## Sc2CrMoN5 [C2/m]
r2SCAN meta-GGA results
total magnetic moment per atom: 0.00 Bohr magnetons per atom

## cubic Mn2WTi [Fm-3m]
r2SCAN meta-GGA results
total magnetic moment per atom: 0.00 Bohr magnetons per atom

## Tc5RuSb [P21/m]
r2SCAN meta-GGA results
total magnetic moment per atom: 0.00 Bohr magnetons per atom

## tetragonal GeRuO4 [I41md]
r2SCAN meta-GGA results
total magnetic moment per atom: 0.00 Bohr magnetons per atom

## tetragonal CoFe3Li4As4 [P-42m]
r2SCAN meta-GGA results
total magnetic moment per atom: 0.08 Bohr magnetons per atom

## monoclinic BiVTa2 [Pm]
r²SCAN+rVV10 results
remark: the magnetic order is undecided
total magnetic moment per atom: 0.01 Bohr magnetons per atom

## monoclinic SnCoNiO5 [Cc]
r²SCAN+U+rVV10 results
total magnetic moment per atom: 0.38 Bohr magnetons per atom

## SrHf2CoP4 [Cmcm]
r2SCAN meta-GGA results
total magnetic moment per atom: 0.00 Bohr magnetons per atom